Task: estimate the optB88-vdW//r2SCAN+rVV10 result for the reaction O-H* + SiH3Cl → O-SiH3* + HCl on methylated amorphous SiO2 (a model of SiOCH), with 2.8 Si-CH3 and 1.4 OH per nm² (1.45 nm² cell) (remark: r2SCAN+rVV10 missed its lab check on barriers; one patch of a glass that a learned potential made; the slab may have a lower form).
Answer: activation barrier (from the adsorbed state) 1.12 eV and transition-state energy (relative to the separated reactants) 0.54 eV